Simulation summary

Formula & System & Theory & Remark & Result \\
\hline
O vacancy with 2 N in place of 2 O beside it near the interface of orthorhombic Hf0.5Zr0.5O2(100) on amorphous Al2O3 & 0.0 Å into the amorphous Al2O3 from interface 1 & r²SCAN & one site in one model; a lower structure may be missing; involves a charge at which two N have bonded as N2 or its anion; includes a wider rearrangement of the stack; not checked against measurements & passivation reaction energy (negative if exothermic) exchanging atoms with N2 molecules and O2 molecules (Fermi level at mid-gap of orthorhombic Hf0.5Zr0.5O2) 8.13 eV \\
O vacancy with 2 N in place of 2 O beside it near the interface of amorphous HfO2 on amorphous In2O3 & 1.0 Å into the amorphous HfO2 from interface 1 & HSE & one site in one model; a lower structure may be missing; involves a charge at which two N have bonded as N2 or its anion; the defect moves or rebonds away from this site; an unsure charge correction; its depth differs with its charge; not checked against measurements & passivation reaction energy, atom exchange with N2 and O2 molecules, negative for an exothermic reaction, with the Fermi level at mid-gap of amorphous In2O3 0.91 eV \\
O vacancy with 2 N in place of 2 O beside it near the interface of amorphous ZrO2 on amorphous Al2O3 & 0.1 Å into the amorphous Al2O3 from interface 1 & r²SCAN & one site in one model; includes a wider rearrangement of the stack; a lower structure may be missing; involves a charge at which two N have bonded as N2 or its anion; a nearby site is lower; a lower state of another sort isn't counted; not checked against measurements & passivation reaction energy, atom exchange with N2 and O2 molecules, negative for an exothermic reaction, with the Fermi level at mid-gap of amorphous ZrO2 7.72 eV \\